First-principles data

Within r²SCAN + spin-orbit coupling, CaP2O6 (P21/c) is found to have a r2SCAN band gap with spin-orbit coupling of 6.37 eV.

Within r²SCAN+rVV10, CuNaCs2Cl6 (Fm-3m) is found to have a ηQ(Cu) of 0.00, a size of the Cu NMR quadrupolar coupling CQ of 0.105 MHz, a highest Cu NQR frequency of 0.053 MHz, a principal component of the electric field gradient at the chlorine site of 18.4 ×10²¹ V/m², a ηQ(Cl) of 0.00 and a size of the Cl NMR quadrupolar coupling CQ of 36.3 MHz.